Calculations on a surface Hf atom (bonded to 6 O, and to O of the adsorbate; 1.9 Å below the adsorbate-free surface's top heavy atom) beside intact adsorbed N2O on monoclinic HfO2(-111) hydroxylated to 2.3 bridged and 2.3 terminal OH groups/nm² (surface coverage 0.76 nm⁻²) with PBEsol ΔSCF on r2SCAN+rVV10 geometries (remark: its lab check passed, but had no case like this; its calibration, in a metal, may not carry over; less sure for a transition metal in a compound) yield a core-level Hf 4f7/2 binding energy (from the vacuum level of the adsorbate-free surface, calibrated to one measured line) of 21.19 eV.